Simulation summary

- a-InGaZnO (In:Ga:Zn = 2:3:1), In atom (bonded to 5 O; 3.17 Å from the defect) at interstitial H (charge +1; as a hydroxyl; nearest metals Ga at 2.5 Å, In at 2.7 Å, In at 2.9 Å, Zn at 3.1 Å and Ga at 3.1 Å): HSE06 on r2SCAN geometries (remark: such values missed their lab check, which had only other elements; a learned potential made the glass) C_Q(¹¹⁵In) 195 MHz
- amorphous In-Ga-Zn oxide (In:Ga:Zn = 2:1:2), O atom (bonded to 2 In, 1 Ga and 1 Zn; 3.91 Å from the defect) at an O vacancy holding two H (charge 0; as two H on metals; the missing O was bonded to 2 In and 1 Zn; nearest metals Zn at 2.0 Å, In at 2.1 Å, Zn at 2.9 Å, In at 3.1 Å and Zn at 3.4 Å): r2SCAN (remark: such values missed their lab check; a learned potential made the glass; includes a lasting rearrangement of the glass) oxygen-17 quadrupolar coupling C_Q -1.73 MHz, asymmetry parameter η of the electric field gradient tensor 0.69
- cyclo[CH(SiI)CHCHCHCH]* → cyclo[CH(Si)CHCHCHCH]* + I* on the Si-terminated ZrSi2(021) surface (axes c < a < b): r2SCAN+rVV10//rev-vdW-DF2 (remark: not checked against measurements) surface reaction energy ΔE, each adsorbate in its own cell -0.92 eV
- Al(CH3)2Cl* dissociation to Al(CH3)Cl* and CH3* on Al–Co-terminated CoAl(110) with an adlayer of 14.3 Al atoms nm⁻², surface cell area 0.91 nm²: r2SCAN+rVV10//rev-vdW-DF2 (remark: the same calculation in rev-vdW-DF2 missed its lab check on clean surfaces' barriers; it may split as it lands; the slab's lower magnetic state isn't used) intrinsic activation energy of the surface step, from the adsorbed reactant 0.14 eV
- α-Al2O3 [R-3c, rhombohedral], pair made of substitutional Ca on the Al site and an O monovacancy, charge +2, spin 1/2, about C1 symmetry, nucleus: O with 4 Al at 1.86 to 2.00 Å, 2.61 Å from the atom with the most spin: HSE06 l = 1 component of the spin population in the atom's PAW sphere 0.024 electrons
- free-standing ZrO2 slab (parent phase: cubic Fm-3m, orientation: (111), cation layers: 5), H2O adsorbed on both faces, 2 per 45 Å² on each: r2SCAN+rVV10 (remark: this method missed its lab check; the film left that phase as it relaxed, and what it became depends on the search; the bare film was held to its symmetry) adsorption energy per H2O relative to the bare film (negative if favorable) -1.620 eV
- amorphous Ga-Zn-O with Ga:Zn = 1:1, O atom (bonded to 1 Ga and 2 Zn; 3.28 Å from the defect) at an O vacancy holding two H (charge +2; as one H on metal and a hydroxyl; the missing O was bonded to 2 Ga and 1 Zn; nearest metals Zn at 1.7 Å, Ga at 1.8 Å, Ga at 3.0 Å, Ga at 3.1 Å and Ga at 3.6 Å): HSE06 on r2SCAN geometries (remark: such values missed their lab check; a learned potential made the glass; includes a lasting rearrangement of the glass) oxygen-17 quadrupolar coupling C_Q 4.30 MHz
- NiSi2 [Fm-3m], C trapped at a vacancy of Ni: r2SCAN (remark: not checked against measurements) common logarithm of the vacancy content per matrix atom that puts half of the C in C–vacancy complexes at 100 °C -21.4, common logarithm of the vacancy content per matrix atom that puts half of the C in C–vacancy complexes at 400 °C -11.9, common logarithm of the vacancy content per matrix atom that puts half of the C in C–vacancy complexes at 800 °C -7.5
- Co [Fm-3m, cubic], complex of substitutional Mn_Co with off-centre F_Co, 108-site cell, d_pair = 2.94 Å, site-to-site distance 2.48 Å, no host neighbors in common, CN(F–Co) = 4: r2SCAN excess relaxation volume of the pair over the two separated defects combined 0.4 Å³, max. displacement of a matrix atom 0.11 angstrom, QTAIM atomic charge q(Mn) 0.53 e, shortest Mn-Co interatomic distance 2.51 angstrom, distance of the manganese atom from its nominal lattice position 0.09 angstrom, QTAIM atomic charge q(F) -0.75 e
- amorphous In-Ga-O with In:Ga = 1:2, O atom (bonded to 1 In and 2 Ga; 3.91 Å from the defect) at interstitial H (charge +1; as a hydroxyl; nearest metals Ga at 2.5 Å, Ga at 2.6 Å, Ga at 2.8 Å, Ga at 2.9 Å and In at 3.1 Å): LAK on r2SCAN geometries (remark: such values missed their lab check; a learned potential made the glass; includes a lasting rearrangement of the glass) oxygen-17 quadrupolar coupling C_Q 4.88 MHz
- Ti(CH3)2 on Si/Ti-terminated Ti5Si3(0001): RPBE//rev-vdW-DF2 (remark: the same calculation in rev-vdW-DF2 missed its lab check; the program warned about an electronic state) ΔEf (vs. Ti(s), CH4(g), H2(g)) 0.49 eV
- MoS2 (2H polytype, P63/mmc) containing 7.7×10²⁰ I atoms per cm³ on 2.08% of its S lattice sites, bulk layered material, ordered neutral dopants, lattice constants fixed at pristine r2SCAN+rVV10 values, SOC neglected: HSE06 on r2SCAN+rVV10 geometries (remark: not checked against measurements; unreliable, as the coarse k-mesh may polarize the carriers falsely; its carriers are neither clearly free nor bound) energy of the minority-spin valence band edge relative to the majority-spin edge 0.044 eV, spin splitting at the bottom of the conduction band (E_minority − E_majority) 0.084 eV
- amorphous In-Zn-O with In:Zn = 1:5, Zn atom (neighbours O at 1.94, 2.00 and 2.01 Å; H at 1.74 Å; nearest metal Zn at 2.74 Å; 1.74 Å from the defect) at an O vacancy holding one H (charge +1; as H on metal; the missing O was bonded to 2 In and 1 Zn; nearest metals Zn at 2.0 Å, In at 2.1 Å, In at 2.5 Å, Zn at 2.8 Å and Zn at 3.2 Å): HSE06 ΔSCF on r2SCAN geometries (remark: not checked against measurements; a learned potential made the glass; without the cell's charged background, about 0.2 eV higher per unit of positive charge) ΔBE(Zn 2p) relative to the Zn mean in the defect-free film 0.27 eV
- S(ads) on the Si-terminated (011) face of PtSi, axes b < a < c, 1.3 S atoms/nm², most stable site: rev-vdW-DF2 Δr_max (host atoms) 0.07 angstrom, host-lattice strain energy 0.05 eV
- TiSi [Pnma, orthorhombic], S bound to the Ti vacancy, S surrounded by 1 Si and 4 Ti, with matrix Si pushed off the lattice sites: r2SCAN smallest ħω of the three localized S modes in a rigid host lattice 32 meV, second-lowest of the three local vibrational mode energies of S (host atoms fixed) 34 meV, highest vibrational mode energy ħω of S (host atoms fixed) 44 meV
- SiH4 adsorbed on Si-terminated CoSi2(111) precovered with 4.0 (Cp) per nm², 1.49 nm² cell: r2SCAN+rVV10//rev-vdW-DF2 (remark: the same calculation in rev-vdW-DF2 missed its lab check on clean surfaces; the layer has a lower arrangement that the search missed) energy of adsorption (negative = exothermic) -0.27 eV
- gaseous Mo(OSiH2OSiH2N(CH3)2)(N(CH3)2)3: ωB97M-V//ωB97X-D3(BJ) singlet–triplet gap (ET − ES) 30.5 kJ mol⁻¹
- near-interface O interstitial at Al2O3 on GaN(0001), 5.4 Å into the GaN from interface 2, the N face, (000-1), of GaN against Al2O3, bonded to 4 Ga at charge +2, bonded to 2 Ga + 1 N at charge 0: HSE06 (remark: one site in one model; the defect moves or rebonds away from this site) integrated spin density in charge state +2 2 Bohr magnetons, closest-neighbor bond length of the O atom, to Ga, charge state +2 1.953 angstrom, intrinsic atomic orbital (IAO) partial charge of O in charge state +2 -0.70 e, largest Hirshfeld atomic magnetic moment, on N, in charge state +2 0.73 Bohr magnetons
- α-cristobalite SiO2(101) surface with 4.9 single silanol groups per nm², adsorbed product of the step O-GeCl3* + Sb(SiMe3)3 → O-GeCl2(Sb(SiMe3)2)* + SiMe3Cl (earlier: GeCl4 binds at O-H and loses Cl as HCl), θ = 0.61 nm⁻²: r2SCAN on r2SCAN+rVV10 geometries (remark: the product may have lower forms) adsorption-induced vacuum level shift ΔE_vac (relative to the surface without adsorbate) -0.53 eV
- bromellite (BeO), migration of the Ti interstitial, path: the lowest for long-range travel within one plane, charge +2: r2SCAN (remark: not checked against measurements) migration barrier 1.22 eV, ΔVm (> 0 if the migration barrier rises under compression) -0.6 Å³
- interstitial C atom close to the interface between SiO2 and 4H-SiC(1-100), 6.2 Å into the 4H-SiC from interface 2, bonded to 1 C + 2 Si at charge +2, bonded to 4 Si at charge -2, Fermi level at the VBM of 4H-SiC, against graphite: HSE06 (remark: one site in one model; not checked against measurements) E_form(q = +2) 4.17 eV, E_form(q = +1) 4.96 eV, E_form(q = 0) 6.48 eV
- bare Pt(111) surface, ordered monolayer of the carboxylic acid C13H10O2 (R-COOH → RCOO* + ½ H2, R = biphenyl-4-yl), surface density 4.28 molecules per nm², 2 in each cell: rev-vdW-DF2 (remark: this kind of calculation missed its lab check; such changes were mostly too negative) work function shift ΔΦ on coating -2.34 eV
- amorphous In-Ga-O with In:Ga = 1:1, Ga atom (bonded to 4 O; 3.64 Å from the defect) at interstitial H (charge -1; as H on metal; nearest metals Ga at 1.7 Å, In at 1.8 Å, Ga at 2.7 Å, In at 3.1 Å and Ga at 3.3 Å): r2SCAN (remark: such values missed their lab check; a learned potential made the glass; usually not the lowest form at this charge; includes a lasting rearrangement of the glass; the sign means little, as η is near 1) ⁷¹Ga C_Q -21.1 MHz, asymmetry parameter η of the electric field gradient tensor 0.90
- Al(N(CH3)2)3 adsorbed on Al-terminated RuAl(100) precovered with 1.9 tmm per nm², 1.61 nm² cell, tmm: trimethylenemethane: rev-vdW-DF2 (remark: this method missed its lab check on clean surfaces) energy of adsorption (negative = exothermic) -2.30 eV, change in adsorption energy relative to the clean surface (positive = weaker binding) 0.66 eV